Simulation summary

formula & symmetry & case & functional & average DOS within approximately ±0.4 eV of the Fermi level [states/eV per atom] \\
\hline
TiSSe & P3m1, No. 156 & on the lattice of MoSSe & DFT (LDA) & 0.548 \\